DFT results

PBEsol run on RbSTl in C2/m, No. 12, neutral Tl-site vacancy (V(Tl)), 36 atoms per supercell (remark: doubtful: it relaxed to a cell whose proportions differ from the given one's by over 8%) finished: net spin moment of the cell = 0.921 μB, largest spin moment on one atom = 0.100 μB